Task: estimate the GGA-PBEsol result for CaMgFeH₆ (calcium magnesium iron hydride) in F-43m, #216 (biaxially strained by +1.5% in the (110) plane, cell otherwise fixed).
Answer: strain energy 1.374 meV/atom and mean in-plane stress σ∥ (positive = tensile) 2.446 GPa

Task: estimate the PET-OMAD-S (machine-learned potential) result for YScAlN₃ (yttrium scandium aluminum nitride) in P3m1, #156 (+1.2% [1-100] uniaxial strain).
Answer: strain energy 1.364 meV/atom and axial stress under uniaxial loading (tensile positive) 3.159 GPa

Task: estimate the PET-MAD-S 1.6+D3(BJ) (machine-learned potential) result for Ba₂TiSnO₆ (barium titanium tin oxide) in P4/mmm, #123 ((001) biaxial strain, ε = +1.6%).
Answer: strain energy 7.096 meV/atom and mean in-plane stress σ∥ (positive = tensile) 5.153 GPa

Task: estimate the MACE-MPA-0 (machine-learned potential) result for Ta3NbC4 in Cmmm (+3% biaxial strain in the (001) plane, other dimensions held).
Answer: strain energy 49.93 meV/atom and mean in-plane stress σ∥ (positive = tensile) 21.87 GPa

Q: What does r²SCAN give for Ru4GeSi3 in R3 (+2.4% uniaxial strain along [0001], other dimensions held)?
A: The strain energy is 8.724 meV/atom and the axial stress under uniaxial loading (tensile positive) is 8.704 GPa.

Task: estimate the PBE+D3(BJ) result for Ta₂SSe₃ in R3m, #160 ((0001) biaxial strain, ε = +1.5%).
Answer: strain energy 5.898 meV/atom and mean in-plane stress σ∥ (positive = tensile) 2.967 GPa

Q: What does r²SCAN give for a sheet of TiSTe (+2% biaxial strain in its plane)?
A: The strain energy is 5.805 meV/atom and the mean in-plane stress (σxx + σyy)/2 (negative in compression) is 1.532 N/m.

Task: estimate the rigid-ion Morse (force field) result for SnSi₃O₈ in C2/m, #12 ((010) biaxial strain, ε = -1%).
Answer: strain energy 2.747 meV/atom and mean in-plane stress σ∥ (positive = tensile) -4.878 GPa

Task: estimate the GGA-PBE result for Hf₂ZrNbO₈ (hafnium zirconium niobium oxide) in Pmm2, #25 ((001) biaxial strain, ε = +2%).
Answer: strain energy 14.76 meV/atom and mean in-plane stress σ∥ (positive = tensile) 10.56 GPa

Q: What does MACE-MPA-0 (machine-learned potential) give for Ba₄Ti₃O₁₀ (barium titanium oxide) in Cmce, #64 (-2.4% [010] uniaxial strain)?
A: The strain energy is 4.935 meV/atom and the axial stress under uniaxial loading (tensile positive) is -4.753 GPa.

Task: estimate the MACE-MPA-0 (machine-learned potential) result for GeSiO4 in C2 (-1.2% biaxial strain in the (001) plane).
Answer: strain energy 0.995 meV/atom and mean in-plane stress σ∥ (positive = tensile) -0.814 GPa

Task: estimate the PET-MAD-S 1.6 (machine-learned potential) result for Nb₆AlSb (niobium aluminum antimonide) in Pm-3, #200 (+0.5% [111] uniaxial strain).
Answer: strain energy 0.179 meV/atom and axial stress under uniaxial loading (tensile positive) 0.701 GPa

Task: estimate the PET-OMat-S (machine-learned potential) result for monoclinic sodium hydroxide in P2₁/m, #11 (-2% [100] uniaxial strain).
Answer: strain energy 1.147 meV/atom and axial stress under uniaxial loading (tensile positive) -1.694 GPa

Q: What does PET-MAD-S 1.6 (machine-learned potential) give for Sr2AlTaO6 in P4/mmm (-1% biaxial strain in the (001) plane)?
A: The strain energy is 2.922 meV/atom and the mean in-plane stress σ∥ (positive = tensile) is -3.980 GPa.

Q: What does LDA give for NiO (nickel monoxide) in P4₂/mmc, #131 (+2% [100] uniaxial strain)?
A: The strain energy is 2.727 meV/atom and the axial stress under uniaxial loading (tensile positive) is 4.724 GPa.

Q: What does PET-OMat-S (machine-learned potential) give for ZnCd₃S₄ (zinc cadmium sulfide) in Cm, #8 ([001] axis strained by +3%, remaining dimensions unchanged)?
A: The strain energy is 5.595 meV/atom and the axial stress under uniaxial loading (tensile positive) is 2.401 GPa.

Q: What does Stillinger-Weber (force field) give for Zn₂SSe in P3m1, #156 (-0.75% [11-20] uniaxial strain)?
A: The strain energy is 0.347 meV/atom and the axial stress under uniaxial loading (tensile positive) is -0.693 GPa.

Task: estimate the r²SCAN result for SnSi₅C₄Ge₂ in Cm, #8 ((010) biaxial strain, ε = +2.25%) (remark: doubtful).
Answer: strain energy 14.10 meV/atom

Task: estimate the PET-MAD-S 1.6 (machine-learned potential) result for SnGeO₄ in Cmmm, #65 (+1% [001] uniaxial strain).
Answer: strain energy 1.148 meV/atom and axial stress under uniaxial loading (tensile positive) 3.401 GPa

Q: What does GGA-PBEsol give for NaLi₇O₄ (sodium lithium oxide) in Cm, #8 ((010) biaxial strain, ε = -0.5%)?
A: The strain energy is 0.250 meV/atom and the mean in-plane stress σ∥ (positive = tensile) is -0.710 GPa.

Q: What does SevenNet-0 (machine-learned potential) give for Nb3Mo2CN4 in Amm2 (+1.5% biaxial strain in the (001) plane)?
A: The strain energy is 8.891 meV/atom and the mean in-plane stress σ∥ (positive = tensile) is 8.564 GPa.

Task: estimate the MACE-MPA-0 (machine-learned potential) result for SnSiGe₂ in P3m1, #156 (+1.5% [1-100] uniaxial strain).
Answer: strain energy 1.257 meV/atom and axial stress under uniaxial loading (tensile positive) 1.051 GPa

Task: estimate the GGA-PBE result for Ba₃HfTi₂O₉ (barium hafnium titanium oxide) in P4mm, #99 ((001) biaxial strain, ε = -3.6%) (remark: doubtful).
Answer: strain energy 22.82 meV/atom

Task: estimate the GGA-PBEsol result for KSrCO3F in P-6m2 (+0.75% uniaxial strain along [0001]).
Answer: strain energy 0.176 meV/atom and axial stress under uniaxial loading (tensile positive) 0.733 GPa

Task: estimate the LDA result for CuAu-type InGaAs₂ ([110] axis strained by +3%, remaining dimensions unchanged) (remark: doubtful: it includes the strain energy of another functional's geometry).
Answer: strain energy 14.46 meV/atom

Task: estimate the LDA result for SeS₂ (selenium disulfide) in C2, #5 ((010) biaxial strain, ε = +2%).
Answer: strain energy 3.733 meV/atom and mean in-plane stress σ∥ (positive = tensile) 1.580 GPa

Q: What does PET-MAD-S 1.6 (machine-learned potential) give for FeB-type titanium monosilicide in Pnma, #62 ((001) biaxial strain, ε = +1.5%)?
A: The strain energy is 6.089 meV/atom and the mean in-plane stress σ∥ (positive = tensile) is 4.288 GPa.

Task: estimate the SevenNet-0+D3(BJ) (machine-learned potential) result for 2H-SnS2 in P-3m1 (-1.2% biaxial strain in the (0001) plane).
Answer: strain energy 2.762 meV/atom and mean in-plane stress σ∥ (positive = tensile) -1.666 GPa

Q: What does SevenNet-l3i5+D3(BJ) (machine-learned potential) give for Li₈ZrO₆ (lithium zirconium oxide) in R-3, #148 (+3.6% [11-20]/[1-100] shear strain)?
A: The strain energy is 2.037 meV/atom and the shear stress component is 2.045 GPa.

Task: estimate the GGA-PBEsol result for GeSi₂N₄ in P2₁/m, #11 (-0.8% [010] uniaxial strain).
Answer: strain energy 1.011 meV/atom and axial stress under uniaxial loading (tensile positive) -3.701 GPa

Task: estimate the GGA-PBEsol result for PdNiSi₂ (palladium nickel silicide) in Pmn2₁, #31 (+0.5% [001] uniaxial strain).
Answer: strain energy 0.117 meV/atom and axial stress under uniaxial loading (tensile positive) 0.609 GPa

Q: What does RPBE give for a free-standing 2D crystal of InGaS₂ (indium gallium sulfide) (biaxial strain ε∥ = -1%)?
A: The strain energy is 1.482 meV/atom and the mean in-plane stress (σxx + σyy)/2 (negative in compression) is -0.790 N/m.